| Formula | Symmetry | Case | Theory | Remark | Highest-frequency Γ mode without LO–TO splitting [1/cm] |
|---|---|---|---|---|---|
| Ga1 N2 Sb1 | P3m1, no. 156 | under 0.5 GPa | DFT (PBE) | without LO-TO splitting | 633 |